Computed values

## HfPd2P2 [P-3m1, No. 164], neutral Hf on the P site (Hf_P), 30-atom cell, from the pure elements
DFT (PBEsol) results
energy of formation: 2.18 eV

## Rh4CoNi5 [C2/m, No. 12], (100)-oriented surface, 19.1 Å film
HSE06 hybrid DFT results
remark: doubtful: the run may have ended in a false, metastable or unconverged electronic or spin state
net magnetization: 1.16 μB per atom

## ordered Sn0.6Ge0.1Si0.3 [R3m, No. 160], neutral Sn-site vacancy (V_Sn) (site 1 of 6), 30-atom cell, from the pure elements
mBEEF results
remark: doubtful: it includes the strain energy of another functional's geometry
energy of formation: 2.78 eV

## CoPt3 [R-3m], (11-20) surface, 6.8 Å film
r2SCAN meta-GGA results
avg. NN distance rNN: 2.547 Å
vertical distance between the film's topmost and bottommost nuclei: 5.280 Å
shortest interatomic distance: 2.394 Å

## Cs2TlVSe4 [I-42m, No. 121]
HISS results
theoretical width of the largest electronic gap close to EF: 3.007 eV
theoretical ε(lowest unoccupied) − ε(highest occupied): 3.007 eV

## Ag7Cu2 [C2/m, No. 12], neutral Cu on the Ag site (Cu_Ag) (site 2 of 4), 27-atom cell
HSE06 hybrid DFT results
remark: doubtful
density of states within about 0.4 eV of the Fermi energy: 0.217 states/eV per atom

## InGa2Al2N5 [I4mm], (110) surface, 8.6 Å film
r2SCAN meta-GGA results
surface energy: 0.80 J/m²

## Ta2WCN2 [P1, No. 1], S substitutional on N (S_N) (site 2 of 2), 1 in 12
DFT (PBEsol) results
remark: doubtful: it relaxed to a cell whose proportions differ from the given one's by over 8%
density of states within about 0.4 eV of the Fermi energy: 0.205 states/eV per atom

## MgTaRuCo [F-43m, No. 216]
HISS results
density of states within about 0.4 eV of the Fermi energy: 0.054 states/eV per atom

## Al5NAs4 [Cm, No. 8]
DFT (PBEsol) results
remark: without LO-TO splitting
highest Γ-point phonon frequency: 647 cm⁻¹

## Rb2AuCuTe2 [C2/m]
PET-OMAD-S (machine-learned potential) results
remark: without LO-TO splitting
highest Γ-point phonon frequency: 273 cm⁻¹

## Ti2TaSi5Ge [P1]
r2SCAN meta-GGA results
atomic volume: 14.4 Å³/atom

## ordered Ba0.5Ca0.5Au [P4/mmm, No. 123], Rb substitutional on Ba (Rb_Ba), 1 in 8
r2SCAN meta-GGA results
lattice constant a: 3.826 Å
lattice constant c: 7.517 Å
mean distance between the dopant and its 14 nearest neighbours: 3.657 Å
change in average atomic volume: 0.447 %

## Cd3Hg3S2Se4 [P1, No. 1]
BLYP results
remark: doubtful: it includes the strain energy of another functional's geometry
formation enthalpy: -0.47 eV/atom

## Ni2HfGe2 [I4/mmm, No. 139]
HSE06 hybrid DFT results
density of states within about 0.4 eV of the Fermi energy: 0.379 states/eV per atom

## CoAg2Al2 [I4mm]
r2SCAN meta-GGA results
net magnetization: 0.21 μB per atom